| Crystal | Symmetry | Functional | Computed smallest direct gap [eV] |
|---|---|---|---|
| rhombohedral NbBiLi2O6 | No. 148 | HSE06@PBE | 3.479 |